r2SCAN meta-GGA run on La2CoNiO6 (space group R-3, No. 148) (remark: doubtful) finished: DOS spin polarization near E_F = -75.69 %